DFT results

According to DFT (PBEsol), rhombohedral SrAl2HfO6 (space group #146) has an elastic stiffness coefficient c33 of 257.1 GPa, an elastic stiffness coefficient c44 of 80.38 GPa, a ν (Hill average) of 0.256, a longitudinal sound velocity v_l (polycrystalline) of 6.689 km/s, an aggregate shear-wave velocity V_S of 3.830 km/s and a Debye temperature (elastic) of 578.4 K. At the rigid-ion Morse (force field) level, Mg3ZnO4 (space group P-6m2) (+2% uniaxial strain along [11-20]) shows a ΔE vs. the undeformed cell of 0.673 meV atom⁻¹ and a longitudinal stress in uniaxial tension (+) or compression (−) of 0.942 GPa. According to WC, hexagonal ZrAuGa (space group #194) has an electronic DOS in a window of about ±0.2 eV centered on the Fermi energy of 0.809 states/eV per atom. According to DFT-LDA, cubic Sc3SiC (space group #221) has an average volume per atom of 16.3 Å³ per atom. According to PET-OMat-S (machine-learned potential), Ti3AlCo4 (space group Im-3m) has a Voigt–Reuss–Hill shear modulus of 83.28 GPa, a VRH-averaged elastic modulus E of 213.3 GPa, a highest Γ-point phonon frequency of the simulation cell of 319.3 cm⁻¹, a TiCo–AlCo mixing energy (Pm-3m endmembers as reference) of -32.38 meV atom⁻¹, a ν (Hill average) of 0.281 and a longitudinal sound velocity v_l (polycrystalline) of 6.458 km/s. According to DFT (PBEsol), trigonal Hf2TiRh9 (space group #164) has a K_0 of 250 GPa. At the rSCAN level, cubic Ti2PdAu (space group #225) shows an electronic DOS in a window of about ±0.2 eV centered on the Fermi energy of 1.576 states/eV per atom and an average v_F of 2.824 10⁵ m/s. At the HSE06 hybrid DFT level, Hf3ZnAl2 (space group P4/mmm) shows a theoretical E_gap of 0.00 eV. At the DFT (PBEsol) level, monoclinic TaNbW2C2 (space group #6) (remark: without LO-TO splitting) shows an ω_max(Γ) of 705 cm⁻¹. At the rVV10 level, rhombohedral V2SSeTe2 (space group #160) shows a magnetic moment of 0.27 μ_B/atom. According to DFT (PBEsol), TaMoPt2Al4 (space group Pmmm) has a K_0 of 181 GPa. At the DFT (PBEsol) level, CsKLiP (space group R3m) shows a ΔH_f of -0.32 eV/atom. At the optPBE-vdW level, tetrataenite (NiFe) (+1.5% [100] uniaxial strain) shows a minimum optical phonon frequency ω_min at the Γ point (imaginary modes negative) of 194.7 cm⁻¹. At the DD-r2SCANH level, InAl4P3As2 (space group Imm2) (-2.4% biaxial strain in the (001) plane) shows a theoretical E_gap of 2.25 eV. At the GW (G0W0 from HSE06) level, tetragonal CaO (space group #136) shows a theoretical E_gap of 5.12 eV. When CaO (Fm-3m) is measured, the band gap is 7.0 eV. At the rSCAN level, orthorhombic RbCuZnSe2 (space group #67) (remark: doubtful: it includes the strain energy of another functional's geometry) shows a ΔH_f of -0.81 eV/atom.